Sr2OS (space group R-3m, no. 166), on the lattice of Ba2OS by MS1 -> theoretical smallest direct gap 2.931 eV
CsBrF2 (space group Pnnm, no. 58) by PET-MAD-S 1.6 (machine-learned potential) -> elastic Debye temperature 136.3 K
Sm2Rh6BC (space group Fm-3m, no. 225) by LDA+U -> density of states within about 0.2 eV of the Fermi level 2.194 states/eV per atom, spin polarisation near the Fermi level 73.66 %, largest spin moment on one atom 5.199 μB
Ga2O3 (space group Pbcn), +0.5% biaxial strain in the (010) plane by r²SCAN -> lowest optical phonon at the zone centre (negative if imaginary) 138.3 cm⁻¹
Ca-Li-Bi compound CaLiBi (space group I4/mmm, no. 139) by WC -> density of states within about 0.2 eV of the Fermi level 0.280 states/eV per atom
Au2SiSe3 (space group Cmc21) by rVV10 (remark: doubtful: it relaxed to a cell whose proportions differ from the given one's by over 8%) -> volume 25.9 Å³ per atom
Cd2ZnSeTe2 (space group Cm) by PBEsol -> hole mass (harmonic mean over directions) 0.148 m_e, shear modulus (Hill average) 17.43 GPa, Young's modulus (Hill average) 46.60 GPa, Poisson's ratio (Hill average) 0.337, longitudinal speed of sound in a polycrystal 3.499 km/s
CuSbSe2 (space group Pnma), on the lattice of CuSbS2 by HSE06 -> theoretical smallest direct gap 1.684 eV